DFT results

Within r²SCAN+rVV10, bare Cu(100) following iodine adsorption, 1.0 × 10¹⁴ cm⁻² I added (lateral cell area of 1.01 nm²) is found to have a number of back bonds broken in the simulation cell of 0.0.
Within r²SCAN+rVV10, Cl-covered Si(100) at 6.8 Cl atoms/nm², starting from the clean p(2×2) buckled-dimer surface (lateral cell area of 1.18 nm²) is found to have a number of back bonds broken in the simulation cell of 0.0.